Simulation summary

BaZnAl2(11-20) slab (R-3m, No. 166), 4.3 Å film
functional: r2SCAN+D3(BJ)-ATM
electron work function: 3.4 eV

Ba2AuCu (Fm-3m), (110) surface, 11.0 Å film
functional: HSE
theoretical E_gap: 0.0 eV

D019 MoIr3, platinum substitutional on iridium, 1 in 18
functional: PET-MAD-S 1.6 (machine-learned potential)
ΔE_sub: 0.2 eV

Y3Se2 (R-3c, No. 167)
functional: r²SCAN
unit-cell parameter a: 6.917 Å
unit-cell edge length c: 19.79 Å
ρ: 5.161 g cm⁻³
mean nearest-neighbour (NN) spacing: 2.801 Å
minimum atomic pair distance r_min: 2.801 Å

Ti4InSbN2 (P-6m2, No. 187), neutral indium-site vacancy, 32-atom cell
functional: r²SCAN
average displacement of first-nearest-neighbor atoms away from the defect site: 0.004 Å
largest host-atom relaxation distance: 0.054 Å

LaYBi2 (R-3m), (11-20) surface, 11.3 Å film
functional: HSE
electron work function: 3.7 eV

ordered ZrIn0.5Al0.5(100) slab (I-4m2, No. 119), 8.3 Å film
functional: GGA-PBEsol
E_surf: 1.7 J/m2

Hf2Au3 (P4/nmm), (101) surface, 10.2 Å film
functional: HSE
electron work function: 3.8 eV